Crystal & System & Theory & Remark & net Ir loading per cycle at T = 100 °C [atoms/nm²] \\
\hline
thermal ALD of Ir on Ir(111) from Ir(Me-amd)(CO)2, then N2H4 & doses: 10 Pa for 2 s then 100 Pa for 10 s, with 5 s purges, Me-amd: N,N'-dimethylacetamidinate & a mean-field microkinetic model on optB88-vdW//rev-vdW-DF2 (worse than guessing on published processes) & this model missed its lab check; the model has no sink for the precursor's carbon, so any that stays limits growth; no growth of Ir, with solid C favoured; that may be false, as this functional puts deposition too far uphill; not yet steady & 0.047 \\